Simulation summary

DFT-PBEsol run on trigonal PbHgSSe in P3m1, trigonal (remark: doubtful) finished: static dielectric constant ε0 = 32.1
DFT-PBEsol run on tetragonal BaMgAsBr in P4/nmm, tetragonal, -1% (110) biaxial strain (remark: doubtful) finished: static dielectric constant ε0 = 16.5